DFT results

| Crystal | Case | Theory | Remark | Surface stress along the cell's 5.04 Å edge (positive if tensile) [N/m] | Surface stress perpendicular to the cell's 5.04 Å edge (positive if tensile) [N/m] | Magnitude of the shear surface stress along the cell's 5.04 Å edge [N/m] |
|---|---|---|---|---|---|---|
| antipolar Pbca HfO2 (100) slab in vacuum (6 cation layers) | top and bottom surfaces each with 1 HCl added per 26 Å², Miller indices of the 10.0 × 5.2 × 5.0 Å cell | r2SCAN+rVV10 | not checked against measurements | -2.40 | -1.12 | 0.00 |